DFT results

compound  space group  theory  result
hafnium iridium bismuth arsenide (Hf2Ir2BiAs)  #115  r2SCAN+rVV10  density 14.00 g/cm³; energy above competing phases 46 meV/atom; cohesive energy 6.50 eV/atom
MgIn2 intermetallic  #139  anisotropic Eliashberg theory in PBEsol  superconducting temperature by anisotropic Eliashberg theory 2.1 K
In3SnPSe3  P3m1  rev-vdW-DF2  volume 29.1 Å³/atom
cadmium indium aluminum sulfide (Cd2InAlS4)  #121  DFT (r2SCAN)  mean electron mass 0.29 m_e